DFT results

According to r²SCAN, monoclinic Li3CeNp2S6 (lithium cerium neptunium sulfide) (space group C2/m, #12) has an average Bader charge of Li of 0.91 e, an average Bader charge of Ce of 1.83 e, an average Bader charge of Np of 1.87 e and an average Bader charge of S of -1.38 e. At the r²SCAN level, monoclinic Ca16PdAl12 intermetallic (space group Cm, #8) shows an electric field gradient V_zz at Pd of 11.5 ×10²¹ V/m², an EFG asymmetry (Pd) of 0.74, an absolute value of the nuclear quadrupole coupling constant of palladium of 183 MHz and a highest Pd NQR frequency of 50.5 MHz. At the r²SCAN level, orthorhombic ScTi2NiIr2Al3 (space group Amm2, #38) shows an electric field gradient V_zz at Ir of 23.0 ×10²¹ V/m², an EFG asymmetry (Ir) of 0.26, an absolute value of the nuclear quadrupole coupling constant of iridium of 454 MHz and a highest Ir NQR frequency of 229 MHz. At the r2SCAN+U level, Dy2Co(SO4)2(TeO3)2 (space group P-1) (at 300 K) shows a lattice thermal conductivity (κ_l) along [100] of 2.7 W/(m K), a b-direction phonon thermal conductivity k_ph of 1.9 W/(m K) and a lattice thermal conductivity along [001] of 1.9 W/(m K).